With r2SCAN, we obtain for a Si monovacancy in the vicinity of the Si₀.₇₅Ge₀.₂₅(110)/SiO₂ interface with Si₀.₇₅Ge₀.₂₅ biaxially strained to the Si lattice parameter (d = 0.8 Å from interface 1 into Si₀.₇₅Ge₀.₂₅, O_1Si_3 coordination, Fermi level at the Si₀.₇₅Ge₀.₂₅ valence-band maximum, Si reference) (remark: one site in one model; includes a wider rearrangement of the stack; not checked against measurements) a formation energy, charge state +1 of 2.46 eV, a formation energy, charge state -1 of 2.47 eV and a formation energy, charge state -2 of 3.37 eV.

With HISS, we obtain for N_O defect near the interface between amorphous HfO₂ and the amorphous InGaZn₄O₇ beneath it (0.7 Å into the amorphous HfO2 from interface 2, at a site bonded to 3 Hf, Fermi level at the VBM of amorphous InGaZn4O7, against N2 molecules and O2 molecules) (remark: one site in one model; includes a wider rearrangement of the stack; not converged with the cell's size; not checked against measurements) a formation energy, charge state +2 of -0.01 eV.